DFT results

formula	space group	system	functional	remark	result
initially clean Au(100) after adsorption of 11.9 F atoms per nm²	-	1.34 nm² cell	rev-vdW-DF2//r2SCAN+rVV10	a rebuilt layer, which a real surface needn't reach; r2SCAN+rVV10 missed its lab check on level shifts	work function 6.87 eV; work function shift with respect to the unmodified surface 1.56 eV
TiSi2	Fddd	free-standing 2.98 nm thick (001) film, with a the shortest axis and c the longest, 14 atomic layers, with 5.1 F atoms/nm² adsorbed in an ordered layer on the top face	RPBE on rescaled r2SCAN geometries	this method missed its lab check on elements' work functions	work function Φ averaged over both faces 4.56 eV
an adlayer of atomic Cl on Rh(100)	-	1.16 nm² cell	rev-vdW-DF2	at best metastable in rev-vdW-DF2; lies above a mixture of thinner and denser layers in rev-vdW-DF2	eΦ at an adsorbate coverage of 12.0 per nm² 5.69 eV; average net Bader charge on each adsorbate at 12.0 nm^-2 -0.28 e
intermetallic PtAl<sub>2</sub>	Fm-3m	free-standing 0.56 nm diameter [110] nanowire, 6 atoms per repeat, as Al4Pt2	PBEsol on rescaled r2SCAN geometries	this method missed its lab check on elements' work functions; partly reconstructed from the ideal cut	work function 4.26 eV
initially clean cubic TaN(100) after adsorption of 5.2 O atoms per nm²	-	0.77 nm² cell	RPBE//r2SCAN+rVV10	a rebuilt layer, which a real surface needn't reach; the starting surface has a lower form	work function 4.25 eV; work function shift with respect to the unmodified surface 1.31 eV
tantalum phosphide (TaP)	I4<sub>1</sub>md	free-standing 1.14 nm thick (001) film, 8 atomic layers, unlike faces with the top one Ta-terminated, with 9 F atoms/nm² adsorbed in an ordered layer on the top face	r2SCAN meta-GGA	this method missed its lab check on elements' work functions	work function Φ averaged over both faces 5.57 eV
tungsten silicide (WSi<sub>2</sub>)	I4/mmm	free-standing 1.14 nm thick (110) film, 5 atomic layers, with 5.6 H atoms/nm² adsorbed in an ordered layer on the top face	r2SCAN meta-GGA	this method missed its lab check on elements' work functions	work function Φ averaged over both faces 4.72 eV
niobium phosphide (NbP)	I4<sub>1</sub>md	free-standing 1.09 nm thick (112) film, 10 atomic layers, unlike faces with the top one Nb-terminated, with 3.4 F atoms/nm² adsorbed in an ordered layer on the top face	PBEsol on rescaled r2SCAN geometries	this method missed its lab check on elements' work functions	work function Φ averaged over both faces 4.48 eV
Ni	Fm-3m	free-standing 1.84 nm thick (110) film, 15 atomic layers	RPBE on rescaled PBEsol geometries	this method missed its lab check on elements' work functions	work function 4.28 eV
Co	Fm-3m	free-standing 0.83 nm diameter [111] nanowire, 31 atoms per repeat	DFT (PBEsol)	this method missed its lab check on elements' work functions	work function 4.26 eV
platinum silicide (Pt<sub>2</sub>Si)	I4/mmm	free-standing 0.2 nm thick (112) film, 1 atomic layer	RPBE on rescaled r2SCAN geometries	this method missed its lab check on elements' work functions	work function 5.48 eV
initially bare NbN(100), after adsorbing 2.6 H per nm²	-	0.78 nm² cell	RPBE//r2SCAN+rVV10	-	work function 4.11 eV; work function shift with respect to the unmodified surface 1.10 eV